Simulation summary

ordered MgSn0.5Si0.5N2 in I-4, (100)-oriented surface, film thickness 4.7 Å / PET-OMat-S (machine-learned potential) / surface energy: 1.51 J/m²
β-platinous iodide, (001)-oriented surface, film thickness 10.2 Å / GGA-PBEsol / mean distance to the nearest neighbour: 2.597 Å / distance between the film's outermost nuclei: 10.13 Å / shortest distance between two atoms: 2.578 Å
Ga6Te4SeS in Cm / PBE+D3(BJ) / mean electron effective mass: 0.24 electron masses
Ru2PtCoAl2 in P4mm, (110)-oriented surface, film thickness 4.1 Å / GGA-PBE / net magnetic moment: 0.25 μB per atom